Simulation summary

Q: What does DFT (PBEsol) give for Ti₂N₂O (space group Cmc2₁)?
A: The formation energy is -1.85 eV per atom.

Task: estimate the DFT (PBEsol) result for NbMoN₂ (space group P6₃/mmc) (remark: doubtful: it includes the strain energy of another functional's geometry).
Answer: formation energy -0.95 eV per atom

Q: What does MACE-MPA-0 (machine-learned potential) give for Hf3NbO8 (space group Cmmm) (remark: without LO-TO splitting)?
A: The highest zone-center phonon frequency is 656 cm⁻¹.

Q: What does DFT (PBE) give for FeNi2O3 (space group P-3m1)?
A: The density is 6.324 g/cm³, the mean distance to the nearest neighbour is 2.123 Å, the lattice constant a is 3.009 Å, the lattice constant c is 7.408 Å and the mean distance from the Fe site to its 6 nearest neighbours is 2.134 Å.